formula, case, functional, remark, ⁷¹Ga QCC (C_Q) [MHz]
non-crystalline InGaZnO4 formed by cooling at 270 kelvin per picosecond, "Ga atom (bonded to 4 O; 3.83 Å from the defect) at an O vacancy holding two H (charge 0; as two H on metals; the missing O was bonded to 3 Zn; nearest metals Zn at 1.6 Å, Zn at 2.1 Å, Zn at 2.3 Å, Zn at 3.1 Å and In at 3.7 Å)", LAK on r²SCAN geometries, such values missed their lab check; a learned potential made the glass, 11.9
Ga2O3 in the amorphous state, "Ga atom (bonded to 5 O; 2.69 Å from the defect) at an O vacancy holding two H (charge +2; as one H on metal and a hydroxyl; the missing O was bonded to 3 Ga; nearest metals Ga at 1.8 Å, Ga at 1.8 Å, Ga at 2.6 Å, Ga at 3.1 Å and Ga at 3.5 Å)", HSE06 on r²SCAN geometries, such values missed their lab check; a learned potential made the glass, 24.4